Computed values

crystal  method  electronic DOS in a window of about ±0.2 eV centered on the Fermi energy [states/eV per atom]  average Fermi velocity [10⁵ m/s]
B2 RuV  OFR2  1.598  3.022